Computed values

Compound; Case; Functional; Remark; B 1s core-level shift relative to the perfect crystal [eV]
hexagonal boron nitride; substitutional carbon impurity at the nitrogen site (CN), at the measured lattice, charge -1, atom: B with 1 C at 1.46 Å and 2 N at 1.47 Å, 1.5 Å from the defect; HSE06 ΔSCF on r²SCAN geometries; such values missed their lab check, which had only other elements; -2.93